| Formula | Case | Functional | Remark | Solution energy per Ca, taking up rock-salt CaO and giving off monoclinic HfO2 [eV per Ca] | Doping-induced change in the vacuum level difference (dopant-side surface minus opposite surface) [eV] |
|---|---|---|---|---|---|
| a free-standing (100) film of 6 cation layers cut from polar orthorhombic (Pca21) HfO2 | polar axis c, 1×2 cell, bare, doped with 1 Ca for Hf and 1 O vacancy per 51 Å² cell, dopants in the second cation layer | LDA on r2SCAN+rVV10 geometries | not checked against measurements; includes a move of the O vacancy to the surface | 0.288 | -0.17 |